Computed values

Formula; Space group; System; Functional; Remark; Substitution energy [eV]
Ca2 Ga1 Ni3 Si4; No. 21; silver at the nickel position (Ag_{Ni}) (4-fold site), 1/9 substitution; HSE06; -; 0.61
Ga4 Ir1 Pd3 Y2; No. 115; silicon at the gallium position (Si_{Ga}) (site 2 of 3), 1/12 substitution; PBEsol; doubtful: it relaxed to a cell whose proportions differ from the given one's by over 8%; -0.19
AlB2-type HfB2; P6/mmm; Zr substituting for Hf, 1 in 8; PBEsol; -; 0.05
KMo2O2Cl7; C2/c; F substituting for Cl (site 4 of 4), 1 in 14; PBEsol; -; -1.78
Hf3 S5 Se3 Zr1; No. 156; vanadium at the hafnium position (site 2 of 3), 1/9 substitution; r²SCAN+D3(BJ); -; 3.12
AlB2-type NbB2; -; iron at the niobium position (Fe_{Nb}), 1/8 substitution; SevenNet-l3i5 (machine-learned potential); -; 2.03
Al1 Ga1 Pd1; No. 107; zinc at the gallium position (Zn_{Ga}), 1/9 substitution; HSE06; -; -0.19
TlGe3SbTe5; Cm; Se substituting for Te (site 3 of 5), 1 in 15; r²SCAN; -; -0.14
Cu1 La1 O3; No. 167; tellurium at the copper position (Te_{Cu}), 1/8 substitution; PBEsol; doubtful; -2.25
Ca2 Pd1 Si3 Zn4; No. 115; nickel at the zinc position (Ni_{Zn}) (site 3 of 3), 1/12 substitution; PBEsol; doubtful: it relaxed to a cell whose proportions differ from the given one's by over 8%; -0.04
chalcopyrite AgInS2; I-42d; Re substituting for In, 1 in 8; PBEsol; -; 2.88
Ca1 La1 Pt4; No. 216; palladium at the platinum position (Pd_{Pt}), 1/16 substitution; PBEsol; -; 0.36
Hg1 In4 P4 S1; No. 160; germanium at the indium position (Ge_{In}) (site 2 of 4), 1/16 substitution; PBEsol; -; 0.92
ScAuGa; P-6m2; Hg substituting for Ga, 1 in 12; PBEsol; doubtful; 0.80
Ga4 Ir2 Ru1 Sr1; No. 166; cobalt at the ruthenium position (Co_{Ru}), 1/4 substitution; HSE06; doubtful: it includes the strain energy of another functional's geometry; 0.83
Ga4 P1 Sb3; No. 160; tin at the antimony position (Sn_{Sb}) (site 2 of 3), 1/12 substitution; r²SCAN; -; 0.76
C2 Hf1 N3 Ti4; No. 160; phosphorus at the carbon position (P_{C}) (next to 6 Ti), 1/8 substitution; SevenNet-l3i5 (machine-learned potential); -; 0.84
O1 P4 Sc5; No. 79; lanthanum at the scandium position (La_{Sc}) (13-fold site), 1/15 substitution; SOGGA11; doubtful: it includes the strain energy of another functional's geometry; 0.32
AgCuHgGeTe4; I-4; Cd substituting for Hg, 1 in 5; vdW-DF-C09; doubtful: it includes the strain energy of another functional's geometry; -0.25
Al1 Cr1 Ga2 O6; No. 146; tin at the chromium position (Sn_{Cr}), 1/4 substitution; PBEsol; -; 2.99
Nb1 Ta1 W4; No. 164; zirconium at the tantalum position (Zr_{Ta}), 1/6 substitution; BEEF-vdW; -; 0.68
La2 O1; No. 123; nitrogen at the oxygen position (N_{O}), 1/8 substitution; BEEF-vdW; doubtful: it includes the strain energy of another functional's geometry; 3.05
Pd2 Si1; No. 157; calcium at the palladium position (Ca_{Pd}) (4-fold site), 1/18 substitution; AM05; doubtful: it includes the strain energy of another functional's geometry; 2.27
Au2 Nb3; No. 139; chromium at the gold position (Cr_{Au}), 1/10 substitution; PET-OMat-S (machine-learned potential); -; 1.25